DFT results

When a Zn atom (bonded to 4 O; 3.96 Å from the defect) at an O vacancy (charge 0; the missing O was bonded to 2 In and 1 Zn; nearest metals In at 1.7 Å, Zn at 2.0 Å, In at 2.2 Å, In at 3.1 Å and Zn at 3.8 Å) in amorphous In-Zn oxide (In:Zn = 1:1) is calculated with HSE06 on r²SCAN geometries (remark: such values missed their lab check; a learned potential made the glass), the ⁶⁷Zn NMR quadrupolar coupling parameter C_Q is -14.2 MHz. We ran DFT-r2SCAN on a Zn atom (bonded to 4 O; to 5 O without the defect; 3.37 Å from the defect) at an O vacancy holding two H (charge 0; as two H on metals; the missing O was bonded to 3 In and 1 Zn; nearest metals In at 2.1 Å, Zn at 2.1 Å, In at 2.2 Å, In at 2.6 Å and Zn at 2.9 Å) in amorphous InZnO_x (In/Zn = 1/3) (remark: such values missed their lab check; a learned potential made the glass) and found that its ⁶⁷Zn NMR quadrupolar coupling parameter C_Q is 18.2 MHz and its quadrupolar asymmetry parameter ηQ is 0.37. When a Zn atom (bonded to 4 O; 3.62 Å from the defect) at an O vacancy holding two H (charge 0; as two H on metals; the missing O was bonded to 3 In and 1 Ga; nearest metals Ga at 1.9 Å, In at 2.3 Å, In at 2.6 Å, In at 2.6 Å and Ga at 3.3 Å) in amorphous In-Ga-Zn oxide (In:Ga:Zn = 2:1:2) is calculated with HSE06 on r²SCAN geometries (remark: such values missed their lab check; a learned potential made the glass), the ⁶⁷Zn NMR quadrupolar coupling parameter C_Q is -28.3 MHz. When a Zn atom (bonded to 4 O; 2.92 Å from the defect) at an O vacancy (charge +2; the missing O was bonded to 1 In and 3 Zn; nearest metals Zn at 1.9 Å, Zn at 2.1 Å, In at 2.6 Å, Zn at 2.9 Å and Ga at 3.3 Å) in a-InGaZnO4 (cooling rate 270 K/ps) is calculated with LAK on r²SCAN geometries (remark: such values missed their lab check; a learned potential made the glass; includes a lasting rearrangement of the glass), the ⁶⁷Zn NMR quadrupolar coupling parameter C_Q is 21.6 MHz. When a Zn atom (bonded to 4 O at 1.93 to 2.01 Å) in amorphous In-Zn oxide (In:Zn = 2:1) (defect-free, quenched sample 1) is calculated with HSE06 on r²SCAN geometries (remark: such values missed their lab check; a learned potential made the glass; the sign means little, as η is near 1), the ⁶⁷Zn NMR quadrupolar coupling parameter C_Q is -19.3 MHz. When a Zn atom (bonded to 4 O at 1.94 to 2.03 Å) in amorphous phase of In-Ga-Zn-O with 3:1:2 cation stoichiometry (defect-free, melt-quenched sample 3) is calculated with r²SCAN with semicore states (remark: such values missed their lab check; a learned potential made the glass), the ⁶⁷Zn NMR quadrupolar coupling parameter C_Q is 21.7 MHz. When a Zn atom (neighbours O at 1.91, 2.02, 2.02 and 2.08 Å; nearest metal In at 3.10 Å; 2.41 Å from the defect) at interstitial H (charge +1; as a hydroxyl; nearest metals Zn at 2.4 Å, In at 2.6 Å, Zn at 2.6 Å, Ga at 2.7 Å and In at 2.8 Å) in amorphous In-Ga-Zn oxide (In:Ga:Zn = 2:1:1) is calculated with LAK on r²SCAN geometries (remark: such values missed their lab check; a learned potential made the glass; includes a lasting rearrangement of the glass), the ⁶⁷Zn NMR quadrupolar coupling parameter C_Q is 22.1 MHz and the quadrupolar asymmetry parameter ηQ is 0.54. When a Zn atom (bonded to 4 O at 1.93 to 2.02 Å) in amorphous phase of In-Ga-Zn-O with 5:1:6 cation stoichiometry (defect-free, melt-quenched sample 1) is calculated with DFT-r2SCAN (remark: such values missed their lab check; a learned potential made the glass; the sign means little, as η is near 1), the ⁶⁷Zn NMR quadrupolar coupling parameter C_Q is -14.4 MHz and the quadrupolar asymmetry parameter ηQ is 0.93. We ran DFT-r2SCAN on a Zn atom (bonded to 5 O; 3.82 Å from the defect) at an O vacancy (charge +2; the missing O was bonded to 3 In and 1 Ga; nearest metals In at 2.3 Å, In at 2.3 Å, Ga at 2.5 Å, In at 2.6 Å and In at 3.4 Å) in amorphous In-Ga-Zn oxide (In:Ga:Zn = 5:1:3) (remark: such values missed their lab check; a learned potential made the glass) and found that its ⁶⁷Zn NMR quadrupolar coupling parameter C_Q is -7.2 MHz and its quadrupolar asymmetry parameter ηQ is 0.35. When a Zn atom (bonded to 3 O; to 4 O without the defect; 1.92 Å from the defect) at an O vacancy (charge 0; the missing O was bonded to 4 Zn; nearest metals Zn at 1.4 Å, Zn at 1.9 Å, Zn at 1.9 Å, Ga at 3.3 Å and Zn at 3.5 Å) in amorphous GaZnO_x (Ga/Zn = 1/5) is calculated with DFT-r2SCAN (remark: such values missed their lab check; a learned potential made the glass), the ⁶⁷Zn NMR quadrupolar coupling parameter C_Q is 9.5 MHz and the quadrupolar asymmetry parameter ηQ is 0.36. When a Zn atom (bonded to 4 O; 2.12 Å from the defect) at an O vacancy (charge +2; the missing O was bonded to 2 In, 1 Ga and 1 Zn; nearest metals Ga at 1.7 Å, Zn at 2.1 Å, In at 2.4 Å, In at 2.5 Å and In at 3.5 Å) in amorphous phase of In-Ga-Zn-O with 2:3:1 cation stoichiometry is calculated with HSE06 on r²SCAN geometries (remark: such values missed their lab check; a learned potential made the glass; includes a lasting rearrangement of the glass), the ⁶⁷Zn NMR quadrupolar coupling parameter C_Q is 22.5 MHz. We ran LAK on r²SCAN geometries on a Zn atom (bonded to 4 O; 3.91 Å from the defect) at an O vacancy holding one H (charge -1; as H on metal; the missing O was bonded to 3 In; nearest metals In at 2.1 Å, In at 2.1 Å, In at 2.3 Å, In at 3.5 Å and Zn at 3.5 Å) in amorphous InZnO_x (In/Zn = 1/5) (remark: such values missed their lab check; a learned potential made the glass; it may ionize in a larger cell; metals trap two of the electrons, and in HSE06 such forms are almost never as stable as charge +1) and found that its ⁶⁷Zn NMR quadrupolar coupling parameter C_Q is -18.4 MHz.